Calculated properties

Within r²SCAN+rVV10, BaSrSiO4 (No. 11) is found to have a formation energy per atom of -3.29 eV per atom.
Within HSE, MnO2 (I4/m) is found to have a formation energy per atom of -1.63 eV per atom. Experiment gives MnO2 (pyrolusite, P42/mnm) a formation enthalpy of -1.7966 eV/atom (298 K).